Computed values

formula  space group  case  measured  functional  remark  result
CuIr7  Fm-3m, No. 225  -3% (001) biaxial strain  -  CHGNet 0.3.0 (machine-learned potential)  -  strain-induced change in total energy 28.75 meV per atom; average of the two in-plane principal stresses (tension taken as positive) -11.01 GPa
anti-NiAs-type NbN  -  -1.5% [11-20] uniaxial strain  -  optPBE-vdW  -  DOS within ~0.2 eV of EF 0.201 states/eV per atom; ⟨vF⟩ 4.285 10⁵ m/s; strain-induced change in total energy 3.735 meV per atom; longitudinal stress in uniaxial tension (+) or compression (−) -7.416 GPa
Hf2SnSe6  P-31m, No. 162  -  -  r2SCAN+D3(BJ)  -  average volume per atom 26 A^3/atom
SrTiO3  Amm2, No. 38  -  SrTiO3 (Pm-3m): electron mass 1.3 m_e (density-of-states, degenerate n-type, Schottky barrier tunnelling)  r2SCAN  -  electron effective mass 0.62 m_0
PNO2F6  C2/m, No. 12  -  -  LDA  doubtful  electron effective mass 8.55 m_0
Sn8Ge7Si  P3m1, No. 156  -  -  r2SCAN  -  DOS within ~0.4 eV of EF 0.115 states/eV per atom
C20H8Cl4N2  P21/c  at 4 GPa  -  r2SCAN+D3(BJ)  -  unit cell dimension a 3.534 angstrom; lattice constant b 11.64 angstrom; length of lattice vector c 16.34 angstrom; density 2.083 g/cc; average nearest-neighbor distance ⟨dNN⟩ 1.269 angstrom; distance from chlorine to the closest atom in its first coordination shell 1.706 angstrom
OsO2F4  P61, No. 169  +0.5% (0001) biaxial strain  -  r2SCAN+rVV10+SOC  -  calculated bandgap 2.3 eV
GeW4Se10  P-3m1, No. 164  -  -  GFN1-xTB (tight binding)  -  DOS within ~0.4 eV of EF 0.352 states/eV per atom
Ti2NiF9  P-3m1  -  -  HSE06  -  total magnetic moment per atom 0.2 μ_B/atom
VO2  I41/amd, No. 141  -  VO2 (monoclinic M1, P21/c): optical gap 0.6 eV (insulating phase)  HSE06  doubtful  calculated bandgap 1.7 eV
Hf2Pt6C  Fm-3m  -  -  PBEsol+SOC  -  DOS within ~0.2 eV of EF 0.740 states/eV per atom
MnCo2Tl3  P4/mmm  -  -  PBEsol+SOC  -  total magnetic moment per atom 0.9 μ_B/atom
CdPb3Zn4Se8  P3m1, No. 156  -  -  PBEsol  doubtful: the gap is so narrow that the bands may be inverted  harmonic mean of the directional hole effective masses 0.397 m_0
Nb4WSe10  R3m, No. 160  -3% (0001) biaxial strain  -  r2SCAN+rVV10  -  strain along the (0001) plane normal 1.347 %
Ta5AlC2  P-6m2, No. 187  -  -  PBEsol  -  formation energy -0.5 eV atom⁻¹